Calculated properties

Task: estimate the ωB97M-V//ωB97X-D3(BJ) result for gaseous Nb(SH)2 (name: bis(sulfanyl)niobium).
Answer: ΔE for cation relaxation from the neutral equilibrium structure -0.33 eV

Task: estimate the DFT-r2SCAN result for an O atom (bonded to 4 In; 3.27 Å from the defect) at an O vacancy holding two H (charge 0; as two H on metals; the missing O was bonded to 3 In; nearest metals In at 1.9 Å, In at 2.1 Å, In at 2.1 Å, In at 3.7 Å and In at 3.7 Å) in amorphous In-Ga oxide (In:Ga = 3:1) (remark: such values missed their lab check; a learned potential made the glass).
Answer: ¹⁷O QCC (C_Q) -0.89 MHz and EFG tensor asymmetry 0.40

Task: estimate the LAK on r²SCAN geometries result for an O atom (neighbours Ga at 1.82 Å (which has 3 O), Zn at 1.89 Å (4 O), Zn at 1.94 Å (4 O); 2.87 Å from the defect) at interstitial H (charge -1; as H on metal; nearest metals Ga at 1.6 Å, Zn at 3.1 Å, Zn at 3.2 Å, Ga at 3.2 Å and Zn at 3.3 Å) in a-InGaZnO4 (low density, 5.24 g/cc) (remark: such values missed their lab check; a learned potential made the glass; usually not the lowest form at this charge).
Answer: ¹⁷O QCC (C_Q) 3.98 MHz and EFG tensor asymmetry 0.29

Task: estimate the one-shot HSE06 on r²SCAN+rVV10 orbitals and geometries result for a cubic MgO (100) slab model (rock salt, Fm-3m, 8 cation layers, no substrate) (2×2 slab model with a 35 Å² cross section, 4 H2O added to each of its two faces) (remark: not checked against measurements; sensitive to the arrangement of H; the k-mesh can miss a band edge).
Answer: electron affinity E_vac − E_C (bulk E_C, avg. of both faces) -0.84 eV

Task: estimate the DFT-r2SCAN result for an O atom (bonded to 2 In and 1 Ga; 3.38 Å from the defect) at an O vacancy holding one H (charge -1; as H on metal; the missing O was bonded to 3 In; nearest metals In at 1.6 Å, In at 2.1 Å, Ga at 3.1 Å, In at 3.5 Å and In at 3.6 Å) in amorphous indium gallium oxide with an atomic In:Ga ratio of 1:1 (remark: not checked against measurements; a learned potential made the glass; it may ionize in a larger cell; metals trap two of the electrons, and in HSE06 such forms are almost never as stable as charge +1; without the cell's charged background, about 0.2 eV higher per unit of positive charge; with the core hole its sign may differ).
Answer: initial-state ΔBE(O 1s) vs. the O mean in the defect-free film -0.41 eV and initial-state oxygen 1s core-electron binding energy minus that of the same atom without the defect 0.01 eV

Q: What does transition-state theory on rev-vdW-DF2//r²SCAN+rVV10 give for dimethylbis(methylcyclopentadienyl)hafnium adsorbed on a full inhibitor layer of butanethiol (bound by BuSH + OH* → C4H9S* + H2O; 3.3 per nm²), less one molecule per cell, on OH-terminated amorphous HfO2 (6.7 OH nm⁻²) (slab cell with a surface area of 1.19 nm²) (remark: not checked against measurements; one patch of a glass that a learned potential made; with estimated vibrations)?
A: The Arrhenius activation energy of molecular desorption at 250 °C is 0.71 eV, the lg(k_des/s⁻¹), molecular desorption, T = 150 °C is 9.8, the lg(k_des/s⁻¹), molecular desorption, T = 250 °C is 11.5 and the lg(k_des/s⁻¹), molecular desorption, T = 350 °C is 12.6.

Q: What does r²SCAN + T-matrix give for Cu on the Al site in α-alumina (space group No. 167) (relaxed off-site Cu configuration, -2 charge state) (remark: not checked against measurements; the defect's scattering is probably a little low; a weak resonance can come from the cell's size)?
A: The resonant frequency of phonon–defect scattering is 2.7 THz.

Q: What does HSE06-D3//r²SCAN+rVV10 give for AlMe2(OiPr) adsorbed on bare AlN(10-10) (molecular adsorption, coverage 0.59 nm⁻²) (remark: not checked against measurements; counts from the monomer, though the vapour can be largely dimers; at best metastable, as a reacted form is lower in r2SCAN+rVV10)?
A: The E_ads (negative for stable adsorption) is -4.35 eV.

Q: What does B3LYP-D4/C-PCM with no outer waters give for aqueous [Pt(C2H4NO2)(H2O)2]⁺ (square planar, singlet, ligand bound by 1 amine N and 1 carboxyl O; ligand, in any protonation state: glycinate)?
A: The internuclear distance between the most positively charged H and the O bonded to it is 0.975 Å, the zero-point vibrational energy is 322.4 kJ mol⁻¹ and the number of atoms directly bonded to the platinum atom is 4.

Q: What does DFT-HSE06 give for a Se-vacancy complex (Se_Si–v_Si) in silicon (Si) (charge -1, spin 1/2, about Cs symmetry, nucleus: Si with 4 Si at 2.37 to 2.43 Å, 2.43 Å from the atom with the most spin, mean of 2 alike) (remark: sensitive to the k-mesh)?
A: The Voronoi spin population of the atom is 0.065 electrons, the PAW-sphere s spin population of the atom is 0.007 electrons, the l = 1 component of the spin population in the atom's PAW sphere is 0.016 electrons and the d-orbital spin population in the atom's PAW sphere is 0.003 electrons.

Q: What does a collision-limit estimate on ωB97M-V//PBE0-D3(BJ) give for the gas-phase reaction [Sc(SiH3)3]2 → 2 Sc(SiH3)3 (remark: not checked against measurements; unsure, as CCSD(T) disagrees)?
A: The log10 k_∞ (s⁻¹), upper bound, 200 °C is -13.9, the log10 k_∞ (s⁻¹), upper bound, 300 °C is -7.5 and the log10 k_∞ (s⁻¹), upper bound, 400 °C is -3.0.

Q: What does r²SCAN-D4//ωB97X-D3(BJ) give for electron-impact ion-pair formation from gas-phase OsOCl giving OsCl⁺ and O⁻ (remark: not checked against measurements)?
A: The thermochemical threshold at 0 K is 13.44 eV.